Relaxed structures from a DFT study of these cases:
- a 2-atom Nb cluster on Si(111), with one CH3 on each top Si atom
- a single Nb adatom on Si(111), with one CH3 on each top Si atom
- a 3-atom Nb cluster on Si(111), with one CH3 on each top Si atom
- a 4-atom Nb cluster on Si(111), with one CH3 on each top Si atom
- a 5-atom Nb cluster on Si(111), with one CH3 on each top Si atom
- a 6-atom Nb cluster on Si(111), with one CH3 on each top Si atom

They can include metastable forms and reference structures, such as a clean host or a free molecule. Learned potentials proposed many of the starting structures, and made any amorphous part.

A slab (C9H36Nb2Si54), relaxed in r2SCAN+rVV10 with the first 27 atoms held:
101
Lattice="11.531 0 0 -5.7655 9.9861 0 0 0 29.4" pbc="T T F"
H 1.919 1.111 2
H 5.762 1.111 2
H 9.606 1.111 2
H -0.003 4.44 2
H 3.841 4.44 2
H 7.684 4.44 2
H -1.925 7.769 2
H 1.919 7.769 2
H 5.762 7.769 2
Si 1.919 1.111 3.496
Si 5.762 1.111 3.496
Si 9.606 1.111 3.496
Si -0.003 4.44 3.496
Si 3.841 4.44 3.496
Si 7.684 4.44 3.496
Si -1.925 7.769 3.496
Si 1.919 7.769 3.496
Si 5.762 7.769 3.496
Si 3.841 0.002 4.28
Si 7.684 0.002 4.28
Si 11.528 0.002 4.28
Si 1.919 3.33 4.28
Si 5.762 3.33 4.28
Si 9.606 3.33 4.28
Si -0.003 6.659 4.28
Si 3.841 6.659 4.28
Si 7.684 6.659 4.28
Si 3.842 0.025 6.626
Si 7.686 0.002 6.632
Si 11.527 0.004 6.633
Si 1.92 3.334 6.627
Si 5.748 3.331 6.627
Si 9.604 3.321 6.632
Si 0.018 6.648 6.627
Si -3.836 6.662 6.623
Si 3.838 6.65 6.628
Si -0.001 2.221 7.421
Si 3.832 2.237 7.442
Si 7.668 2.224 7.412
Si -1.913 5.545 7.393
Si 1.932 5.54 7.443
Si 5.773 5.554 7.391
Si -3.836 8.884 7.396
Si -0.009 8.875 7.385
Si 3.842 8.868 7.412
Si -1.845 5.551 9.738
Si 5.84 5.603 9.728
Si -3.795 8.947 9.742
Si -0.022 8.868 9.727
Si -0.022 2.212 9.774
Si 7.634 2.207 9.768
Si 3.792 2.337 9.783
Si 1.991 5.463 9.786
Si 3.81 8.858 9.768
Si 5.669 1.074 10.503
Si 7.764 4.47 10.492
Si 1.849 7.737 10.507
Si -1.925 7.757 10.548
Si 5.835 7.828 10.489
Si 9.575 1.105 10.577
Si 1.932 1.15 10.565
Si 0.045 4.434 10.565
Nb 5.242 3.712 11.363
Nb 3.889 6.042 11.363
C 5.614 1.101 12.422
C 7.709 4.386 12.412
C 1.902 7.781 12.427
C 5.782 7.783 12.41
C 1.912 1.087 12.469
C 9.581 1.139 12.485
C 0.052 4.427 12.468
C -1.881 7.694 12.455
H 2.449 0.212 12.842
H 4.725 0.566 12.757
H 0.716 3.638 12.829
H 8.4 3.618 12.76
H 8.019 5.352 12.816
H -1.325 6.816 12.789
H 6.657 7.255 12.787
H 0.9 7.618 12.83
H 2.266 8.747 12.781
H 5.802 8.809 12.783
H 10.138 0.297 12.898
H 6.494 0.621 12.853
H 0.894 1.051 12.861
H 8.567 1.094 12.886
H 2.402 1.982 12.864
H 5.523 2.09 12.936
H 10.047 2.055 12.851
H 6.739 4.188 12.938
H -0.943 4.262 12.885
H 0.436 5.373 12.853
H 2.519 6.998 12.936
H 4.924 7.298 12.932
H -2.885 7.632 12.874
H -1.4 8.575 12.879
Si 3.891 4.488 13.229
C 3.255 4.104 14.971
H 2.219 4.43 15.087
H 3.312 3.037 15.194
H 3.857 4.638 15.711

A slab (C9H36Nb2Si54, net moment 2 μB), relaxed in r2SCAN+rVV10 with the first 27 atoms held:
101
Lattice="11.531 0 0 -5.7655 9.9861 0 0 0 29.4" pbc="T T F"
H 1.919 1.111 2
H 5.762 1.111 2
H 9.606 1.111 2
H -0.003 4.44 2
H 3.841 4.44 2
H 7.684 4.44 2
H -1.925 7.769 2
H 1.919 7.769 2
H 5.762 7.769 2
Si 1.919 1.111 3.496
Si 5.762 1.111 3.496
Si 9.606 1.111 3.496
Si -0.003 4.44 3.496
Si 3.841 4.44 3.496
Si 7.684 4.44 3.496
Si -1.925 7.769 3.496
Si 1.919 7.769 3.496
Si 5.762 7.769 3.496
Si 3.841 0.002 4.28
Si 7.684 0.002 4.28
Si 11.528 0.002 4.28
Si 1.919 3.33 4.28
Si 5.762 3.33 4.28
Si 9.606 3.33 4.28
Si -0.003 6.659 4.28
Si 3.841 6.659 4.28
Si 7.684 6.659 4.28
Si 3.839 0.004 6.624
Si 7.686 0.004 6.63
Si -1.922 3.331 6.628
Si 1.921 3.329 6.623
Si 5.761 3.329 6.625
Si -0.006 6.661 6.628
Si 3.838 6.66 6.631
Si 7.683 6.656 6.628
Si 5.762 9.983 6.63
Si 0.002 2.218 7.405
Si 3.841 2.221 7.409
Si 7.685 2.225 7.41
Si -1.925 5.549 7.415
Si 1.915 5.546 7.406
Si 5.758 5.546 7.408
Si -3.843 8.876 7.408
Si -0.005 8.884 7.406
Si 3.838 8.878 7.427
Si 0.01 2.221 9.75
Si 3.841 2.22 9.757
Si 7.68 2.229 9.759
Si -1.925 5.549 9.765
Si 1.917 5.533 9.753
Si 5.76 5.543 9.756
Si -3.839 8.882 9.755
Si -0.013 8.885 9.753
Si 3.839 8.878 9.788
Si 9.611 1.128 10.528
Si 1.901 7.754 10.519
Si 5.776 7.763 10.53
Si 1.925 1.107 10.555
Si 5.764 1.118 10.554
Si -0.007 4.432 10.556
Si 3.837 4.436 10.556
Si 7.681 4.447 10.558
Si -1.922 7.768 10.556
C 9.628 1.206 12.43
C 1.8 7.73 12.423
C 5.806 7.723 12.426
C 1.965 1.068 12.457
C 5.761 1.188 12.457
C -0.025 4.376 12.462
C 3.774 4.414 12.458
C 7.646 4.489 12.464
C -1.873 7.779 12.463
H 2.639 0.282 12.804
H 6.107 2.166 12.798
H 9.804 2.221 12.787
H 0.483 3.483 12.83
H 2.754 4.226 12.799
H -1.05 4.354 12.838
H 6.62 4.474 12.835
H 8.12 5.398 12.839
H -1.344 6.904 12.843
H 6.636 7.13 12.812
H 4.902 7.23 12.831
H 0.868 7.277 12.763
H -1.358 8.667 12.835
H 1.773 8.758 12.821
H 6.417 0.44 12.906
H 10.463 0.614 12.857
H 0.984 0.864 12.89
H 8.668 0.892 12.868
H 4.759 1.03 12.859
H 2.319 2.014 12.868
H 4.411 3.629 12.868
H 8.17 3.637 12.899
H 0.47 5.242 12.902
H 4.094 5.361 12.897
H 2.611 7.139 12.888
H -2.875 7.774 12.893
H 5.909 8.725 12.879
Nb 3.753 8.877 14.011
Nb 4.024 8.873 15.996

A slab (C9H36Nb2Si54), relaxed in PBEsol with the first 27 atoms held:
101
Lattice="11.531 0 0 -5.7655 9.9861 0 0 0 29.4" pbc="T T F"
H 1.919 1.111 2
H 5.762 1.111 2
H 9.606 1.111 2
H -0.003 4.44 2
H 3.841 4.44 2
H 7.684 4.44 2
H -1.925 7.769 2
H 1.919 7.769 2
H 5.762 7.769 2
Si 1.919 1.111 3.496
Si 5.762 1.111 3.496
Si 9.606 1.111 3.496
Si -0.003 4.44 3.496
Si 3.841 4.44 3.496
Si 7.684 4.44 3.496
Si -1.925 7.769 3.496
Si 1.919 7.769 3.496
Si 5.762 7.769 3.496
Si 3.841 0.002 4.28
Si 7.684 0.002 4.28
Si 11.528 0.002 4.28
Si 1.919 3.33 4.28
Si 5.762 3.33 4.28
Si 9.606 3.33 4.28
Si -0.003 6.659 4.28
Si 3.841 6.659 4.28
Si 7.684 6.659 4.28
Si 7.684 0.002 6.626
Si 11.528 0 6.625
Si 1.914 3.33 6.625
Si 5.759 3.327 6.627
Si 9.604 3.329 6.625
Si -3.843 6.655 6.623
Si -0.002 6.66 6.623
Si 3.844 6.659 6.625
Si -1.927 9.985 6.625
Si -0.006 2.219 7.407
Si 3.834 2.218 7.404
Si 7.682 2.22 7.409
Si -1.92 5.548 7.405
Si 5.767 5.547 7.404
Si 1.92 5.551 7.401
Si -3.848 8.872 7.403
Si -0.004 8.879 7.406
Si 3.84 8.878 7.407
Si 1.909 5.556 9.747
Si -3.848 8.873 9.748
Si -0.01 2.218 9.753
Si 3.82 2.213 9.754
Si 7.687 2.228 9.758
Si -1.918 5.549 9.751
Si 5.777 5.551 9.751
Si -0.005 8.872 9.755
Si 3.841 8.878 9.754
Si 1.9 1.098 10.55
Si 5.754 1.115 10.516
Si 9.602 1.108 10.55
Si 0 4.435 10.546
Si 3.843 4.445 10.497
Si -1.928 7.766 10.546
Si 1.921 7.772 10.546
Si 5.761 7.768 10.545
Si 7.697 4.444 10.551
C 1.873 1.042 12.45
C 5.721 1.092 12.433
C 0.041 4.433 12.45
C 7.765 4.447 12.447
C 3.848 4.484 12.415
C 5.755 7.76 12.45
C 9.603 1.104 12.455
C -1.928 7.748 12.45
C 1.91 7.782 12.451
H 4.578 3.663 12.713
H 2.422 0.162 12.823
H 6.38 0.298 12.821
H 10.223 0.282 12.846
H 4.668 0.921 12.768
H 0.839 0.974 12.823
H 6.065 2.11 12.79
H 0.703 3.637 12.829
H 8.504 3.71 12.801
H 2.825 4.287 12.794
H 0.41 5.396 12.836
H 8.069 5.434 12.83
H 4.187 5.476 12.759
H -1.286 6.939 12.833
H 6.378 6.942 12.845
H -2.945 7.586 12.84
H 0.89 7.636 12.841
H 4.733 7.627 12.84
H 2.29 8.74 12.839
H 6.146 8.709 12.849
H 8.584 0.982 12.856
H 2.349 1.923 12.919
H 10.006 2.049 12.851
H 6.803 4.18 12.928
H -0.963 4.264 12.87
H 2.545 6.98 12.861
H -1.559 8.7 12.864
Nb 5.241 1.9 14.795
Nb 4.257 3.695 14.773

A slab (C9H36Nb2Si54, net moment 2 μB), relaxed in rev-vdW-DF2 with the first 27 atoms held:
101
Lattice="11.531 0 0 -5.7655 9.9861 0 0 0 29.4" pbc="T T F"
H 1.919 1.111 2
H 5.762 1.111 2
H 9.606 1.111 2
H -0.003 4.44 2
H 3.841 4.44 2
H 7.684 4.44 2
H -1.925 7.769 2
H 1.919 7.769 2
H 5.762 7.769 2
Si 1.919 1.111 3.496
Si 5.762 1.111 3.496
Si 9.606 1.111 3.496
Si -0.003 4.44 3.496
Si 3.841 4.44 3.496
Si 7.684 4.44 3.496
Si -1.925 7.769 3.496
Si 1.919 7.769 3.496
Si 5.762 7.769 3.496
Si 3.841 0.002 4.28
Si 7.684 0.002 4.28
Si 11.528 0.002 4.28
Si 1.919 3.33 4.28
Si 5.762 3.33 4.28
Si 9.606 3.33 4.28
Si -0.003 6.659 4.28
Si 3.841 6.659 4.28
Si 7.684 6.659 4.28
Si 3.838 0.002 6.637
Si 7.684 0.001 6.637
Si 11.528 0.001 6.636
Si 1.917 3.331 6.637
Si 5.761 3.33 6.638
Si 9.606 3.33 6.636
Si -3.845 6.658 6.635
Si -0.005 6.659 6.633
Si 3.842 6.66 6.636
Si -0.004 2.22 7.429
Si 3.838 2.221 7.431
Si 7.684 2.221 7.428
Si -1.924 5.548 7.43
Si 5.764 5.55 7.428
Si 1.917 5.552 7.423
Si -3.848 8.876 7.428
Si -0.005 8.877 7.425
Si 3.84 8.879 7.43
Si -0.004 2.221 9.786
Si 3.832 2.22 9.791
Si 7.691 2.225 9.786
Si -1.923 5.55 9.788
Si 1.909 5.556 9.778
Si 5.77 5.556 9.785
Si -3.847 8.878 9.784
Si -0.005 8.87 9.781
Si 3.841 8.88 9.787
Si 1.911 1.107 10.586
Si 5.766 1.108 10.554
Si 9.608 1.111 10.588
Si -0.001 4.438 10.586
Si 7.686 4.442 10.586
Si 3.839 4.452 10.553
Si -1.928 7.768 10.586
Si 1.92 7.772 10.585
Si 5.762 7.772 10.586
C 1.903 1.082 12.498
C 5.771 1.077 12.486
C 9.607 1.111 12.503
C 0.028 4.433 12.501
C 7.711 4.439 12.497
C 3.833 4.489 12.48
C -1.928 7.755 12.501
C 1.909 7.781 12.5
C 5.754 7.771 12.501
H 4.73 0.938 12.844
H 4.502 3.666 12.83
H 4.203 5.457 12.848
H 2.474 0.225 12.885
H 6.402 0.259 12.86
H 10.216 0.285 12.898
H 0.88 1.005 12.891
H 8.589 0.999 12.902
H 2.358 1.988 12.928
H 6.155 2.051 12.857
H 10.018 2.051 12.898
H 0.659 3.617 12.881
H 8.403 3.675 12.879
H 6.723 4.219 12.931
H -0.981 4.296 12.914
H 2.813 4.325 12.867
H 0.426 5.38 12.895
H 8.038 5.412 12.891
H -1.301 6.94 12.888
H 6.355 6.941 12.902
H 2.529 6.97 12.909
H -2.945 7.612 12.892
H 0.889 7.651 12.891
H 4.731 7.664 12.889
H -1.543 8.7 12.911
H 2.303 8.73 12.891
H 6.166 8.709 12.899
Nb 5.26 1.817 15.135
Nb 4.302 3.651 15.149

A slab (C9H36Nb2Si54, net moment 2 μB), relaxed in PBEsol with the first 27 atoms held:
101
Lattice="11.531 0 0 -5.7655 9.9861 0 0 0 29.4" pbc="T T F"
H 1.919 1.111 2
H 5.762 1.111 2
H 9.606 1.111 2
H -0.003 4.44 2
H 3.841 4.44 2
H 7.684 4.44 2
H -1.925 7.769 2
H 1.919 7.769 2
H 5.762 7.769 2
Si 1.919 1.111 3.496
Si 5.762 1.111 3.496
Si 9.606 1.111 3.496
Si -0.003 4.44 3.496
Si 3.841 4.44 3.496
Si 7.684 4.44 3.496
Si -1.925 7.769 3.496
Si 1.919 7.769 3.496
Si 5.762 7.769 3.496
Si 3.841 0.002 4.28
Si 7.684 0.002 4.28
Si 11.528 0.002 4.28
Si 1.919 3.33 4.28
Si 5.762 3.33 4.28
Si 9.606 3.33 4.28
Si -0.003 6.659 4.28
Si 3.841 6.659 4.28
Si 7.684 6.659 4.28
Si 3.84 0.01 6.617
Si 7.696 0.004 6.63
Si -1.917 3.332 6.624
Si 1.927 3.329 6.618
Si 5.77 3.333 6.625
Si -0.003 6.664 6.623
Si 3.841 6.666 6.631
Si 7.686 6.657 6.625
Si 5.755 9.977 6.631
Si 0.008 2.216 7.388
Si 3.849 2.225 7.402
Si 7.694 2.225 7.406
Si 1.917 5.546 7.391
Si -1.921 5.55 7.405
Si 5.762 5.552 7.408
Si -3.841 8.879 7.392
Si -0.004 8.89 7.385
Si 3.836 8.874 7.455
Si 0.022 2.218 9.728
Si 3.857 2.229 9.748
Si 1.918 5.525 9.732
Si -3.836 8.891 9.734
Si -0.027 8.898 9.723
Si 7.697 2.229 9.755
Si 5.771 5.547 9.757
Si -1.919 5.55 9.753
Si 3.825 8.867 9.847
Si 1.941 1.115 10.535
Si 5.777 1.123 10.542
Si 9.633 1.13 10.526
Si -0.003 4.425 10.537
Si 3.843 4.445 10.545
Si 1.866 7.747 10.495
Si -1.925 7.772 10.534
Si 5.789 7.771 10.528
Si 7.692 4.446 10.55
C 1.992 1.073 12.438
C 5.798 1.198 12.441
C 9.712 1.208 12.426
C -0.024 4.344 12.444
C 3.765 4.426 12.443
C 1.592 7.622 12.381
C -1.868 7.787 12.443
C 5.89 7.771 12.427
C 7.669 4.484 12.455
H 0.617 7.144 12.561
H 2.711 0.312 12.779
H 10.521 0.559 12.845
H 6.015 2.227 12.767
H 9.981 2.211 12.796
H 0.498 3.441 12.798
H 2.76 4.122 12.774
H -1.06 4.306 12.815
H 6.639 4.406 12.836
H 8.092 5.43 12.83
H -1.375 6.881 12.831
H 6.843 7.362 12.797
H -1.313 8.663 12.814
H 6.579 0.551 12.88
H 1.013 0.822 12.876
H 4.829 0.905 12.873
H 8.753 0.948 12.93
H 2.309 2.043 12.851
H 4.489 3.716 12.873
H 8.254 3.656 12.884
H 0.466 5.212 12.909
H 3.957 5.422 12.881
H 5.124 7.12 12.93
H -2.876 7.825 12.879
H 5.841 8.796 12.874
H 2.293 6.939 12.975
H 1.447 8.593 12.973
Nb 3.521 8.632 13.249
Nb 3.369 8.511 15.335

A slab (C9H36Nb2Si54, net moment 2 μB), relaxed in rev-vdW-DF2 with the first 27 atoms held:
101
Lattice="11.531 0 0 -5.7655 9.9861 0 0 0 29.4" pbc="T T F"
H 1.919 1.111 2
H 5.762 1.111 2
H 9.606 1.111 2
H -0.003 4.44 2
H 3.841 4.44 2
H 7.684 4.44 2
H -1.925 7.769 2
H 1.919 7.769 2
H 5.762 7.769 2
Si 1.919 1.111 3.496
Si 5.762 1.111 3.496
Si 9.606 1.111 3.496
Si -0.003 4.44 3.496
Si 3.841 4.44 3.496
Si 7.684 4.44 3.496
Si -1.925 7.769 3.496
Si 1.919 7.769 3.496
Si 5.762 7.769 3.496
Si 3.841 0.002 4.28
Si 7.684 0.002 4.28
Si 11.528 0.002 4.28
Si 1.919 3.33 4.28
Si 5.762 3.33 4.28
Si 9.606 3.33 4.28
Si -0.003 6.659 4.28
Si 3.841 6.659 4.28
Si 7.684 6.659 4.28
Si 3.838 0.005 6.631
Si 7.686 0.005 6.639
Si -1.923 3.332 6.637
Si 1.919 3.329 6.631
Si 5.76 3.33 6.633
Si -0.007 6.662 6.636
Si 3.836 6.661 6.639
Si 7.682 6.656 6.637
Si 5.759 9.983 6.639
Si 0 2.218 7.42
Si 3.839 2.221 7.425
Si 7.683 2.226 7.425
Si 1.913 5.546 7.421
Si 5.756 5.547 7.424
Si -1.927 5.55 7.431
Si -3.844 8.877 7.421
Si -0.006 8.885 7.42
Si 3.836 8.878 7.446
Si 0.006 2.221 9.773
Si 3.838 2.223 9.781
Si 7.676 2.232 9.781
Si 1.911 5.532 9.775
Si 5.757 5.544 9.779
Si -1.928 5.55 9.789
Si -3.84 8.884 9.775
Si -0.018 8.887 9.774
Si 3.835 8.878 9.817
Si 1.894 7.754 10.546
Si 1.922 1.109 10.583
Si 5.761 1.12 10.581
Si 9.607 1.13 10.556
Si -0.012 4.432 10.584
Si 3.833 4.438 10.583
Si 7.677 4.449 10.588
Si -1.925 7.77 10.584
Si 5.776 7.765 10.556
C 1.957 1.065 12.495
C 5.761 1.186 12.494
C 9.617 1.21 12.468
C -0.028 4.373 12.502
C 3.769 4.417 12.495
C 7.642 4.49 12.504
C 1.783 7.717 12.462
C 5.822 7.725 12.462
C -1.873 7.784 12.502
H 2.654 0.291 12.847
H 6.082 2.179 12.84
H 9.787 2.232 12.833
H 2.749 4.196 12.84
H 6.683 7.163 12.849
H 0.847 7.251 12.798
H 6.447 0.451 12.938
H 10.459 0.615 12.9
H 0.971 0.833 12.923
H 8.65 0.885 12.9
H 4.759 0.995 12.902
H 2.284 2.027 12.913
H 0.498 3.482 12.871
H 4.436 3.649 12.91
H 8.186 3.641 12.941
H -1.059 4.336 12.881
H 6.609 4.455 12.879
H 0.458 5.253 12.945
H 4.06 5.382 12.935
H 8.103 5.414 12.882
H -1.328 6.909 12.885
H 2.604 7.119 12.921
H 4.932 7.197 12.874
H -2.881 7.766 12.936
H -1.365 8.686 12.874
H 5.893 8.741 12.912
H 1.749 8.751 12.87
Nb 3.741 8.843 14.042
Nb 4.02 8.841 16.035

A slab (C9H36Nb3Si54, net moment 1 μB), relaxed in r2SCAN+rVV10 with the first 27 atoms held:
102
Lattice="11.531 0 0 -5.7655 9.9861 0 0 0 29.4" pbc="T T F"
H 1.919 1.111 2
H 5.762 1.111 2
H 9.606 1.111 2
H -0.003 4.44 2
H 3.841 4.44 2
H 7.684 4.44 2
H -1.925 7.769 2
H 1.919 7.769 2
H 5.762 7.769 2
Si 1.919 1.111 3.496
Si 5.762 1.111 3.496
Si 9.606 1.111 3.496
Si -0.003 4.44 3.496
Si 3.841 4.44 3.496
Si 7.684 4.44 3.496
Si -1.925 7.769 3.496
Si 1.919 7.769 3.496
Si 5.762 7.769 3.496
Si 3.841 0.002 4.28
Si 7.684 0.002 4.28
Si 11.528 0.002 4.28
Si 1.919 3.33 4.28
Si 5.762 3.33 4.28
Si 9.606 3.33 4.28
Si -0.003 6.659 4.28
Si 3.841 6.659 4.28
Si 7.684 6.659 4.28
Si 3.84 0.002 6.633
Si 7.68 0.002 6.633
Si 11.525 0.003 6.634
Si 1.916 3.333 6.633
Si 5.76 3.332 6.627
Si 9.603 3.333 6.633
Si -0.006 6.66 6.634
Si 3.836 6.659 6.633
Si 7.683 6.66 6.633
Si -0.008 2.225 7.425
Si 3.838 2.225 7.419
Si 7.677 2.225 7.419
Si 5.757 5.549 7.419
Si -1.929 5.553 7.43
Si 1.913 5.552 7.43
Si -3.85 8.88 7.423
Si -0.008 8.88 7.43
Si 3.834 8.88 7.424
Si -0.005 2.232 9.78
Si 3.845 2.231 9.77
Si 7.67 2.232 9.769
Si 5.758 5.544 9.77
Si -1.927 5.555 9.785
Si 1.912 5.557 9.785
Si -3.848 8.877 9.777
Si -0.009 8.881 9.784
Si 3.829 8.884 9.779
Si 1.923 1.117 10.549
Si 5.75 7.766 10.549
Si 5.755 1.115 10.578
Si 9.592 1.128 10.55
Si -0.009 4.447 10.591
Si 3.831 4.447 10.578
Si 7.679 4.447 10.578
Si -1.932 7.772 10.59
Si 1.909 7.776 10.59
C 1.967 1.149 12.455
C 5.753 1.113 12.484
C 9.516 1.15 12.454
C -0.029 4.437 12.496
C 3.82 4.434 12.485
C 7.663 4.45 12.485
C 5.752 7.7 12.454
C -1.94 7.78 12.496
C 1.91 7.766 12.495
H 10.058 0.234 12.833
H 2.53 0.285 12.83
H 0.901 1.128 12.825
H 8.475 1.101 12.784
H 2.437 2.074 12.799
H 9.982 2.068 12.835
H 6.313 6.825 12.794
H 4.721 7.646 12.825
H 6.268 8.63 12.833
H 6.36 0.294 12.876
H 4.741 0.992 12.876
H 6.154 2.048 12.879
H 0.525 3.587 12.902
H 4.428 3.616 12.876
H 8.269 3.635 12.884
H 2.804 4.313 12.867
H 6.648 4.332 12.869
H -1.051 4.369 12.874
H 0.413 5.351 12.898
H 4.216 5.368 12.888
H 8.065 5.386 12.878
H -1.372 6.937 12.893
H 2.478 6.917 12.881
H -2.955 7.721 12.897
H 0.893 7.691 12.887
H -1.489 8.696 12.883
H 2.362 8.674 12.905
Nb 1.155 0.664 14.903
Nb 10.339 0.699 14.901
Nb 5.72 8.637 14.903

A slab (C9H36Nb3Si54, net moment 1 μB), relaxed in r2SCAN+rVV10 with the first 27 atoms held:
102
Lattice="11.531 0 0 -5.7655 9.9861 0 0 0 29.4" pbc="T T F"
H 1.919 1.111 2
H 5.762 1.111 2
H 9.606 1.111 2
H -0.003 4.44 2
H 3.841 4.44 2
H 7.684 4.44 2
H -1.925 7.769 2
H 1.919 7.769 2
H 5.762 7.769 2
Si 1.919 1.111 3.496
Si 5.762 1.111 3.496
Si 9.606 1.111 3.496
Si -0.003 4.44 3.496
Si 3.841 4.44 3.496
Si 7.684 4.44 3.496
Si -1.925 7.769 3.496
Si 1.919 7.769 3.496
Si 5.762 7.769 3.496
Si 3.841 0.002 4.28
Si 7.684 0.002 4.28
Si 11.528 0.002 4.28
Si 1.919 3.33 4.28
Si 5.762 3.33 4.28
Si 9.606 3.33 4.28
Si -0.003 6.659 4.28
Si 3.841 6.659 4.28
Si 7.684 6.659 4.28
Si 3.836 0.002 6.631
Si 7.683 0.004 6.636
Si 11.524 0.001 6.635
Si -1.924 3.332 6.633
Si 1.921 3.329 6.628
Si 5.757 3.331 6.627
Si -0.008 6.66 6.633
Si 3.833 6.666 6.635
Si 7.679 6.659 6.633
Si -0.001 2.224 7.421
Si 3.839 2.221 7.426
Si 7.678 2.229 7.418
Si 1.911 5.547 7.419
Si -1.932 5.552 7.429
Si 5.751 5.55 7.417
Si -3.852 8.879 7.427
Si -0.01 8.883 7.423
Si 3.835 8.885 7.446
Si 0.003 2.232 9.773
Si 3.837 2.223 9.78
Si 7.663 2.237 9.767
Si 1.91 5.545 9.768
Si 5.748 5.54 9.765
Si -1.933 5.555 9.783
Si -3.847 8.882 9.78
Si -0.013 8.889 9.773
Si 3.833 8.887 9.811
Si 9.592 1.147 10.545
Si 1.917 1.113 10.582
Si 5.758 1.118 10.586
Si -0.015 4.446 10.581
Si 3.824 4.441 10.581
Si 7.668 4.453 10.581
Si -1.928 7.773 10.583
Si 1.897 7.763 10.556
Si 5.761 7.756 10.558
C 9.628 1.295 12.442
C 1.999 1.085 12.482
C 5.816 1.136 12.487
C -0.034 4.418 12.488
C 3.793 4.417 12.485
C 7.605 4.502 12.486
C 1.838 7.687 12.456
C 5.785 7.697 12.466
C -1.913 7.774 12.491
H 2.738 0.351 12.81
H 10.608 0.94 12.814
H 9.578 2.338 12.751
H 2.773 4.282 12.849
H 6.573 4.49 12.839
H 2.469 6.88 12.835
H 6.479 6.948 12.846
H 0.819 7.515 12.806
H 6.484 0.362 12.873
H 1.049 0.807 12.948
H 8.786 0.782 12.947
H 4.829 0.972 12.922
H 2.293 2.056 12.883
H 6.185 2.095 12.853
H 0.492 3.543 12.874
H 4.396 3.595 12.875
H 8.115 3.654 12.941
H -1.058 4.383 12.865
H 0.442 5.307 12.903
H 4.175 5.343 12.918
H 8.077 5.411 12.864
H -1.376 6.905 12.876
H 4.791 7.418 12.866
H -2.924 7.75 12.9
H 2.176 8.64 12.92
H -1.419 8.668 12.877
H 6.116 8.671 12.87
Nb 4.3 9.261 14.197
Nb 2.557 8.446 15.49
Nb 4.28 9.338 16.626

A slab (C9H36Nb3Si54, net moment 1 μB), relaxed in r2SCAN+rVV10 with the first 27 atoms held:
102
Lattice="11.531 0 0 -5.7655 9.9861 0 0 0 29.4" pbc="T T F"
H 1.919 1.111 2
H 5.762 1.111 2
H 9.606 1.111 2
H -0.003 4.44 2
H 3.841 4.44 2
H 7.684 4.44 2
H -1.925 7.769 2
H 1.919 7.769 2
H 5.762 7.769 2
Si 1.919 1.111 3.496
Si 5.762 1.111 3.496
Si 9.606 1.111 3.496
Si -0.003 4.44 3.496
Si 3.841 4.44 3.496
Si 7.684 4.44 3.496
Si -1.925 7.769 3.496
Si 1.919 7.769 3.496
Si 5.762 7.769 3.496
Si 3.841 0.002 4.28
Si 7.684 0.002 4.28
Si 11.528 0.002 4.28
Si 1.919 3.33 4.28
Si 5.762 3.33 4.28
Si 9.606 3.33 4.28
Si -0.003 6.659 4.28
Si 3.841 6.659 4.28
Si 7.684 6.659 4.28
Si 3.84 0.001 6.629
Si 7.685 0 6.628
Si 11.528 0.002 6.628
Si -1.924 3.333 6.625
Si 1.92 3.33 6.629
Si 5.763 3.329 6.629
Si -3.844 6.657 6.625
Si -0.006 6.657 6.625
Si 3.842 6.659 6.628
Si -0.004 2.223 7.407
Si 3.841 2.22 7.417
Si 7.688 2.221 7.405
Si -1.924 5.549 7.416
Si 5.766 5.549 7.407
Si 1.917 5.551 7.405
Si -3.847 8.874 7.405
Si -0.004 8.874 7.407
Si 3.841 8.877 7.411
Si -0.008 2.227 9.755
Si 3.842 2.22 9.771
Si 7.693 2.225 9.753
Si -1.923 5.549 9.769
Si 1.912 5.553 9.752
Si 5.774 5.552 9.755
Si -3.844 8.869 9.753
Si -0.004 8.868 9.755
Si 3.842 8.878 9.761
Si 1.91 1.104 10.522
Si 5.776 1.104 10.521
Si 3.842 4.452 10.521
Si 9.609 1.109 10.552
Si 0.001 4.441 10.559
Si 7.687 4.437 10.559
Si -1.925 7.768 10.559
Si 1.921 7.769 10.552
Si 5.763 7.768 10.552
C 1.847 1.08 12.427
C 5.827 1.061 12.426
C 3.848 4.518 12.426
C 9.62 1.111 12.46
C 7.694 4.414 12.463
C 0.012 4.46 12.463
C -1.951 7.769 12.463
C 1.911 7.777 12.46
C 5.757 7.755 12.46
H 6.466 0.243 12.767
H 2.485 0.268 12.811
H 10.197 0.27 12.848
H 0.819 0.935 12.767
H 4.781 0.889 12.805
H 6.211 2.02 12.81
H 10.062 2.03 12.85
H 2.221 2.071 12.806
H 8.342 3.618 12.837
H 4.52 3.698 12.805
H 2.825 4.371 12.805
H 0.378 5.418 12.837
H 4.234 5.481 12.768
H 6.328 6.91 12.85
H -2.964 7.604 12.834
H 0.893 7.704 12.847
H 4.738 7.679 12.846
H 2.353 8.697 12.849
H 8.608 1.032 12.861
H 0.659 3.68 12.877
H 6.696 4.241 12.874
H -0.992 4.309 12.864
H 8.063 5.358 12.868
H 2.481 6.938 12.863
H -1.317 6.978 12.866
H -1.603 8.72 12.877
H 6.197 8.668 12.864
Nb 2.673 1.533 14.86
Nb 5.024 1.554 14.86
Nb 3.831 3.579 14.859
